Calculated properties

We ran HSE06 on an Al atom (bonded to 3 O at 1.75 to 1.77 Å and 1 H at 1.75 Å; bonded to the added H; 0.5 Å into the amorphous Al2O3 from the interface) at an O vacancy with added H (charge +1; 0.9 Å into the amorphous Al2O3 from the interface) in a stack of amorphous Al₂O₃ layer on beta-Ga₂O₃(2̄01) (remark: one small model of the interface; the glass has partly ordered) and found that its ground-state IAO charge of Al is 1.27 e.

When an Al atom (bonded to 4 O at 1.70 to 1.84 Å; 2.6 Å from the defect's centre; 4.4 Å into the amorphous Al2O3 from the interface) at an O vacancy (charge +2; 5.1 Å into the amorphous Al2O3 from the interface) in a stack of non-crystalline HfO₂ layer over a non-crystalline Al₂O₃ underlayer is calculated with HSE06 (remark: one small model of the interface; includes a wider rearrangement of the stack), the ground-state IAO charge of Al is 1.38 e.